| crystal | system | method | remark | result |
|---|---|---|---|---|
| F substituting for N near the interface of Al2O3 on GaN(0001) | d = 4.7 Å into GaN, interface 1: Ga-polar GaN(0001)/Al2O3 | TASK | one site in one model; shallow levels aren't counted | stable charge state at the VBM of GaN 2 e; favored charge state under n-type-limit conditions, EF = EC of GaN 0.00 e |
| bare tetragonal SrTiO3(001), TiO2-ended | ordered monolayer of the alcohol C4H10O (R-OH → RO* + H*, R = butyl, H* on a surface anion), 4.95 molecules/nm², 3 per cell | rev-vdW-DF2 | this kind of calculation missed its lab check; protons moved, so the layer isn't quite the equation's product | SAM thickness (uncoated surface's top atom to molecules' top atom, H atoms excluded) 6.0 Å |
| isolated Zr adatom at a close-packed step edge of Ta(110) | - | RPBE | the same calculation in r2SCAN+rVV10 missed its lab check on metal adatoms | Ead at the lower side of the step edge (isolated-atom reference, negative = stable) -6.222 eV |
| polar orthorhombic (Pca21) HfO2 with La on 9.38% of the cation sites and V on 9.38% of the cation sites | stress-free, one Hf26La3V3O64 SQS, monodomain, 1 = long axis, 3 = polarization direction with fluorite as the nonpolar reference | r2SCAN+rVV10 | not checked against measurements; the polar phase is strongly distorted | elastic tensor component C11 165 GPa; elastic tensor component C22 311 GPa; elastic tensor component C33 330 GPa; elastic tensor component C23 112 GPa; elastic tensor component C13 49 GPa; elastic tensor component C12 64 GPa |